Simulation summary

PBE+SOC gives a 2D sheet of ordered In<sub>0.5</sub>Ga<sub>0.5</sub>S (remark: doubtful) an ionization potential of 6.18 eV.
PBE gives rhombohedral ordered ScIn<sub>0.5</sub>Ga<sub>0.5</sub>O<sub>3</sub> [R3] an electron effective mass m* of 0.48 m_e.
vdW-DF-C09 predicts that Sc2GeSb2Se7 [P-3m1] has a hole effective mass (harmonic mean over directions) of 0.728 m_e.
r2SCAN gives monoclinic SnSi<sub>2</sub>O<sub>6</sub> [C2] a calculated E<sub>g</sub> of 3.97 eV.
PET-OMAD-S (machine-learned potential) predicts that ZrTa4C5 [R-3m] has an elastic stiffness constant C<sub>44</sub> of 210.0 GPa.
PET-OMAD-S (machine-learned potential) gives hexagonal CaAgIn<sub>10</sub> [P6/mmm] an E<sub>f</sub> of 0.11 eV/atom.
PBE gives rhombohedral ordered Na<sub>0.5</sub>Li<sub>0.5</sub>Ta<sub>0.5</sub>Nb<sub>0.5</sub>O<sub>3</sub> [R3] a lattice parameter a of 5.401 Å, a length of lattice vector c of 13.95 Å, a mass density of 5.651 g/cc, an average nearest-neighbour interatomic distance of 1.976 Å, a minimum distance from Li to its nearest neighbors of 2.172 Å and a longest Li bond length in the first coordination shell of 2.302 Å.
MACE-MPA-0 (machine-learned potential) predicts that monoclinic Ti<sub>2</sub>W<sub>2</sub>Cu [Cm] (under uniaxial strain of +1% in the [010] direction) has an average volume per atom of 15.4 A^3/atom.